DFT results

With r2SCAN+rVV10, we obtain for the band of the O-H stretch of weakly hydrogen-bonded OH bonded to Si (the higher in wavenumber of 2 such; 2 modes per cell) at the reacting site before the step O-H* + Ru(EtCp)(dmpd) → O-Ru(EtCp)* + Hdmpd (dmpd = 2,4-dimethylpentadienyl) on OH-terminated α-cristobalite SiO$_2$(101) with 4.9 single Si-OH groups per nm² (1.6 nm² cell) (remark: such values missed their lab check in r2SCAN+rVV10) an intensity-weighted mean harmonic frequency of 3773 cm⁻¹ and a harmonic wavenumber ν̃ of the deuterated analogue (D instead of H) of 2747 cm⁻¹.